Simulation summary

GLLB-SC predicts that Cd₃GeS₃Te [Amm2] (-3% isotropic strain within the (001) plane) has a hole effective mass (harmonic mean over directions) of 0.618 m_0. LDA gives CoCrRhSe₄ [Cm] (moments aligned ↑↑↓) a total magnetic moment per atom of 0.11 μB per atom. rev-vdW-DF2 gives Ga5Al3Se7S [P3m1] (+1.5% shear strain between [11-20] and [0001]) a hole effective mass (harmonic mean over directions) of 0.343 m_0, an E_strained − E_unstrained of 0.148 meV per atom and a shear stress of 0.131 GPa. GGA-PBEsol predicts that SbTlF₆ [R3̄] has a CBM effective mass of 0.96 m_0. SevenNet-0 (machine-learned potential) predicts that Cu₈Al₃ [C2/m] has a volume per atom of 12.5 Å³/atom. r²SCAN gives Ti₃Pt₃Ge₂Si [Imm2] (remark: doubtful) a CBM effective mass of 0.57 m_0. r²SCAN predicts that SC16 GaAs has a GH of 50.35 GPa, a polycrystalline Young's modulus (Hill) of 121.0 GPa, an elastic stiffness constant C11 of 134.6 GPa, an elastic stiffness constant C12 of 34.03 GPa, an elastic stiffness constant C44 of 50.38 GPa and a Voigt-Reuss-Hill Poisson ratio ν_VRH of 0.202. In experiments on GaAs (F-43m), the Young's modulus is 116 GPa and the Poisson's ratio is 0.24. In experiments on GaAs (phase not stated), the shear modulus is 46.6 GPa (isotropic average). rSCAN gives SnSe₂ [Pa3̄] (remark: doubtful: it includes the strain energy of another functional's geometry) a ΔE (vs. I4/mcm phase) of -16.91 meV per atom. HSE gives MgAl2O4 [Cmcm] (+3.6% biaxial strain in the (001) plane, other dimensions held) a theoretical Eg of 6.18 eV. GGA-PBEsol predicts that Hf₂Zr₅C₃N₄ [R3m] has a formation energy from the elements of -1.57 eV atom⁻¹. r²SCAN gives LiAcFeH6 [P3m1] a CBM effective mass of 0.97 m_0. GGA-PBEsol gives LaRuRhPt₃ [Imma] (remark: without LO-TO splitting) a highest-frequency Γ mode without LO–TO splitting of 259 cm-1. r²SCAN predicts that RuCu₃Al₃ [R3m] (under uniaxial strain of +1% in the [112̄0] direction) has a volume per atom of 13.4 Å³/atom. WC predicts that α-TiPt (under uniaxial strain of +3% in the [010] direction) has a reflectance (589 nm) of 49.77 %, a 589 nm refractive index of 3.459, an optical extinction coefficient at a wavelength of 589 nm of 2.768, a 193 nm refractive index of 1.385 and an optical extinction coefficient at a wavelength of 193 nm of 2.456. rVV10 gives C₁₀H₁₆N₄O₄ [P2₁/c] (at p = 1 GPa) a lowest optical-branch frequency at the BZ center (negative for an imaginary mode) of 23.86 cm-1. GGA-PBEsol predicts that YCu₂Sn₂ [P4/nmm] (+1% isotropic strain within the (001) plane) (remark: doubtful) has a N(E) within ~0.2 eV of EF of 0.312 states/eV per atom.